{"compound": "BaAgP (barium silver phosphide)", "space_group": "P63/mmc", "method": "r2SCAN+rVV10", "bulk elastic modulus [GPa]": 59}
{"compound": "intermetallic Mg5In8Sn", "space_group": "I-4", "method": "r²SCAN", "average Mg Bader charge [e]": 1.41, "average In Bader charge [e]": -0.87, "average Sn Bader charge [e]": -0.05}
{"compound": "LiTb2FeO6", "space_group": "R-3", "method": "r2SCAN+U", "dNN(Fe–O) [Å]": 1.84, "dNN(Li–O) [Å]": 1.99, "dNN(Tb–O) [Å]": 2.26}
{"compound": "Y2Pd6P (yttrium palladium phosphide)", "space_group": "Fm-3m", "method": "r²SCAN", "atomic volume [Å3/atom]": 17.5}